formula  space group  case  functional  remark  result
Pd7Au3  C2/m, No. 12  (100) face, 14.0 Å thick layer  optB88-vdW  doubtful: it includes the strain energy of another functional's geometry  γ_surf 1.7 J/m^2
Ag2HgSiS4  Pmn21  Cu substituting for Hg, 1 in 4  LDA  -  calculated widest gap in the density of states around E_F 0.523 eV; calculated HOMO-LUMO gap 0.000 eV
Zr5Te4  I4/m, No. 87  -  SOGGA  -  DOS within ~0.4 eV of E_F 0.677 states/eV per atom
Pt12Pd3Ga  P4/mmm, No. 123  Va_Pt^0 defect (site 2 of 5), supercell size: 32 atoms, reference: pure elements  PET-OMat-S (machine-learned potential)  -  formation energy E_f 0.7 eV
La3ZrSb5  P63/mcm, No. 193  Va_La^0 defect, 36-atom supercell  PBEsol  -  DOS within ~0.4 eV of E_F 0.439 states/eV per atom
MgMnF4  C2/c, No. 15  (001) face, 5.5 Å thick layer  HISS  -  calculated bandgap energy 6.2 eV
Al2BAs3  Imm2  -  PET-OMAD-S (machine-learned potential)  -  mean atomic volume 20 Å³ per atom
ordered Ba0.5Sr0.5Au2  Immm, No. 71  (100) face, 4.7 Å thick layer  r2SCAN+SOC  doubtful  DOS within ~0.2 eV of E_F 0.309 states/eV per atom
BaAuZnIn  R3m  (11-20) surface, 6.8 Å film  LDA  -  E_vac − E_F 2.5 eV
Mo2V2S5Se3  Pm, No. 6  Se_Mo^0 defect (next to 6 S), 24-atom supercell  r2SCAN+rVV10  -  DOS within ~0.4 eV of E_F 0.443 states/eV per atom
CrGa2Sb2  Ibam, No. 72  (010) face, 11.7 Å thick layer  PBEsol+DMFT  -  calculated bandgap energy 0.0 eV
Ga8TeSe3S4  Pm, No. 6  P_S defect (site 1 of 4), 1 out of 8  r2SCAN+D3(BJ)-ATM+SOC  doubtful: it includes the strain energy of another functional's geometry  substitution energy E_sub 1.8 eV